## PrYO3 in Pnma
a search for hops corrected in HSE06 (with a learned potential, which alone relaxed some or all structures) results
hydrogen interstitial migration energy along the most favorable pathway (HSE06): 0.494 eV

## Fe₂Sr₂O₅ in Fmmm
HSE06 (on a learned potential's structures, which DFT didn't relax again where its forces were small, with any size correction from that potential's own relaxations, and in HSE06's lattice) results
hydrogen interstitial migration energy along the most favorable pathway (HSE06): 0.495 eV

## MoZr₂O₆ in P1̄
a search for hops corrected in HSE06 (with a learned potential, which alone relaxed some or all structures) results
hydrogen interstitial migration energy along the most favorable pathway (HSE06): 0.929 eV

## franklinite (Fe₂ZnO₄), ion: H, by: interstitial, directions: 1
a search for hops corrected in HSE06 (with a learned potential, which alone relaxed some or all structures) results
hydrogen interstitial migration energy along the most favorable pathway (HSE06): 0.434 eV

## Ti₂La₂O₇ pyrochlore
HSE06 (on a learned potential's structures, which DFT didn't relax again where its forces were small, with any size correction from that potential's own relaxations, and in HSE06's lattice) results
hydrogen interstitial migration energy along the most favorable pathway (HSE06): 0.628 eV

## ilmenite-type TiZnO₃
a search for hops corrected in HSE06 (with a learned potential, which alone relaxed some or all structures) results
hydrogen interstitial migration energy along the most favorable pathway (HSE06): 0.693 eV

## rock-salt BaO in Fm-3m
a search for hops corrected in HSE06 (with a learned potential, which alone relaxed some or all structures) results
hydrogen interstitial migration energy along the most favorable pathway (HSE06): 0.69 eV